Calculated properties

[PBEsol] RhNiAl2 [C2/m] (remark: without LO-TO splitting): highest optical phonon frequency at Γ = 384 cm-1
[PBEsol] lead lanthanum niobium oxide Pb2LaNbO6 [Fm-3m, No. 225]: atomic volume = 16 Å3/atom
[optB88-vdW] ordered Cs0.5Rb0.5Cl0.5I0.5 [P4mm, No. 99], biaxially strained by -2.4% in the (001) plane: energy relative to the unstrained structure = 6.662 meV per atom, ⟨σ_∥⟩ (tension positive) = -0.978 GPa
[PBEsol] ScTaO4 (scandium tantalate) [Cmmm, No. 65], (100) in-plane biaxial strain of -3%, no out-of-plane cell relaxation: nearest-neighbor distance averaged over all atoms = 1.973 Å, shortest Ta–neighbor distance in the first coordination shell = 1.946 Å, maximum distance from Ta to its first-shell neighbors = 1.975 Å
[GW (G₀W₀@PBE)] LiI (lithium iodide) [P6_3/mmc, No. 194]: calculated E_gap = 5.9 eV; vs observed: LiI (rock salt, Fm-3m): band gap 6.1 eV (mostly low-temperature values)
[r2SCAN] zirconium tin sulfide ZrSnS4, sheet, uniaxial strain of +1.6% in the sheet plane, transverse to the shortest primitive vector: in-plane strain perpendicular to the loading direction = -0.302 %
[MACE-MPA-0 (machine-learned potential)] tin zirconium titanium oxide SnZrTi2O8 [P-4m2, No. 115] (remark: without LO-TO splitting): highest optical phonon frequency at Γ = 681 cm-1
[PBE] PtNi2Si6 [P-3m1]: atomic volume = 14 Å3/atom
[PBEsol] ordered In0.5Al0.5As0.5Sb0.5 [R3m, No. 160], (0001) in-plane biaxial strain of -3.6%, no out-of-plane cell relaxation (remark: doubtful: the gap is so narrow that the bands may be crossed or inverted): calculated E_gap = 0.1 eV
[PBE] Cs2O (cesium oxide) [R-3m, No. 166] (remark: doubtful): mean electronic dielectric constant ε_∞ = 4.607, polarization-averaged long-wavelength refractive index = 2.147
[PBE] lanthanum ruthenium aluminum oxide La2RuAlO6 [I4/m, No. 87], biaxially strained by +0.5% in the (001) plane: net magnetic moment μ = 0.1 μB per atom
[r2SCAN] Sr2NiMoO6 [I4/m], +2% uniaxial strain along [100]: effective mass of electrons = 1.26 mₑ
[PBEsol] L12 LuPt3 [Pm-3m]: formation energy = -1.1 eV per atom
[PBEsol] chalcopyrite cadmium silicon phosphide, lattice fixed to that of CdSiAs2: effective mass of electrons = 0.09 mₑ
[PBEsol] KInOSe [Pmm2, No. 25], -1.2% [100] uniaxial strain: D(E) averaged from about 0.2 eV below to about 0.2 eV above E_F = 0.157 states/eV per atom, average v_F = 3.267 10⁵ m/s, energy relative to the unstrained structure = 1.029 meV per atom, tension-positive uniaxial stress = -0.925 GPa
[PBE] Ti5CN4 [I4/m, No. 87]: formation energy = -1.6 eV per atom